[PBEsol] Cd5ZnS5Te (space group Cm), neutral S vacancy (site 3 of 5), 36-atom cell, from the pure elements: formation energy E_f = 2.9 eV